Simulation summary

When Ag(111) (Fm-3m) on a Li2Te(111) (Fm-3m) substrate is calculated with r²SCAN+rVV10 with HSE06 band edges (remark: this method failed a lab check: a barrier's change between two metals on one substrate), the Ec − EF at the interface is 1.20 eV and the EF − Ev at the interface is 1.72 eV.
When FeCo(110) (Pm-3m) on a CaH2(011) (Pnma) substrate is calculated with r²SCAN+rVV10 with HSE06 band edges (remark: this method failed a lab check: a barrier's change between two metals on one substrate), the Ec − EF at the interface is 1.08 eV and the EF − Ev at the interface is 3.05 eV.
When YGe(010) (Cmcm) on a K2Te(111) (Fm-3m) substrate, lattice match 2 is calculated with r²SCAN+rVV10 with HSE06 band edges (remark: this method failed a lab check: a barrier's change between two metals on one substrate), the Ec − EF at the interface is 1.23 eV and the EF − Ev at the interface is 1.55 eV.
When Pt(111) (Fm-3m) on a MgBr2(0001) (P-3m1) substrate is calculated with r²SCAN+rVV10 with HSE06 band edges (remark: this method failed a lab check: a barrier's change between two metals on one substrate), the Ec − EF at the interface is 2.50 eV and the EF − Ev at the interface is 2.96 eV.
We ran r²SCAN+rVV10 with HSE06 band edges on Co2Si(001) (Pnma) on an AlSb(110) (F-43m) substrate (remark: this method failed a lab check: a barrier's change between two metals on one substrate) and found that its Ec − EF at the interface is 0.706 eV and its EF − Ev at the interface is 0.848 eV.
We ran r²SCAN+rVV10 with HSE06 band edges on Ta2AlC(0001) (P63/mmc) on an AlN(11-20) (P63mc) substrate, lattice match 3 (remark: this method failed a lab check: a barrier's change between two metals on one substrate) and found that its Ec − EF at the interface is 2.16 eV and its EF − Ev at the interface is 3.49 eV.
When In(101) (I4/mmm) on an Ag2SO4(001) (Fddd) substrate is calculated with r²SCAN+rVV10 with HSE06 band edges (remark: this method failed a lab check: a barrier's change between two metals on one substrate), the Ec − EF at the interface is 1.00 eV and the EF − Ev at the interface is 2.16 eV.
When Ti(10-10) (P63/mmc) on a Ga2AsP(100) (P-4m2) [zincblende (110)] substrate is calculated with r²SCAN+rVV10 with HSE06 band edges (remark: this method failed a lab check: a barrier's change between two metals on one substrate), the Ec − EF at the interface is 0.883 eV and the EF − Ev at the interface is 0.877 eV.
We ran r²SCAN+rVV10 with HSE06 band edges on the Rh(001)/MgCO3(10−14) interface and found that its Ec − EF at the interface is 2.95 eV.
When Cmcm CrB(010) on Fm-3m MgO(100), fit 2 is calculated with r²SCAN+rVV10 with HSE06 band edges (remark: this method failed a lab check: a barrier's change between two metals on one substrate), the Ec − EF at the interface is 2.88 eV and the EF − Ev at the interface is 3.81 eV.
We ran r²SCAN+rVV10 with HSE06 band edges on Nb3Te4(10-10) (P63/m) on a WO3(001) (P4/nmm) substrate (remark: this method failed a lab check: a barrier's change between two metals on one substrate) and found that its Ec − EF at the interface is -0.570 eV and its EF − Ev at the interface is 2.23 eV.
We ran r²SCAN+rVV10 with HSE06 band edges on Co(10-10) (P63/mmc) on a PbBrF(001) (P4/nmm) substrate, lattice match 2 (remark: this method failed a lab check: a barrier's change between two metals on one substrate) and found that its Ec − EF at the interface is 1.21 eV and its EF − Ev at the interface is 2.06 eV.
We ran r²SCAN+rVV10 with HSE06 band edges on Ag(110) (Fm-3m) on a BaMgF4(010) (Cmc21) substrate (remark: this method failed a lab check: a barrier's change between two metals on one substrate) and found that its Ec − EF at the interface is 2.75 eV and its EF − Ev at the interface is 6.72 eV.
We ran r²SCAN+rVV10 with HSE06 band edges on Pt(100) (Fm-3m) on a ZnGa2Te4(100) (I-4) substrate (remark: this method failed a lab check: a barrier's change between two metals on one substrate) and found that its Ec − EF at the interface is 1.32 eV and its EF − Ev at the interface is 0.222 eV.
We ran r²SCAN+rVV10 with HSE06 band edges on NdCd(100) (Pm-3m) on a CdF2(111) (Fm-3m) substrate, lattice match 3 (remark: this method failed a lab check: a barrier's change between two metals on one substrate; 4f levels left out) and found that its Ec − EF at the interface is 0.140 eV and its EF − Ev at the interface is 5.08 eV.
When Fddd TiSi2(111) on R-3c InF3(01-12) is calculated with r²SCAN+rVV10 with HSE06 band edges (remark: this method failed a lab check: a barrier's change between two metals on one substrate), the Ec − EF at the interface is 0.772 eV and the EF − Ev at the interface is 5.67 eV.